We ran r2SCAN+rVV10 on the reaction N-H* + GeH4 → N-GeH3* + H2 (first ligand exchange) on β-Si₃N₄(0001) terminated with 6.0 NH₂ and 6.0 NH groups per nm² (lateral cell size 1.50 nm²) (remark: charges from the smooth valence density) and found that its Bader charge of the reacting N atom at the transition state is -1.68 e and its Bader charge of the reacting Ge atom at the transition state is 1.48 e.

We ran r2SCAN+rVV10 on the reaction SiH2Cl2(g) + H* → SiH2Cl* + HCl(g) (exchange with a surface group; the molecule's Cl atom bonds to the surface group's H atom, and the rest of the molecule stays on the surface) at a surface N adatom on GaN(0001)-2×2, N adatom structure, H-covered (lateral cell area of 1.05 nm²) (remark: the saddle covers only a later part of the step; the saddle may be that of another motion) and found that its Bader charge of the reacting N atom at the transition state is -1.95 e, its Bader charge of the reacting H atom at the transition state is 0.34 e, its Bader charge of the reacting Si atom at the transition state is 2.91 e and its Bader charge of the reacting Cl atom at the transition state is -0.37 e.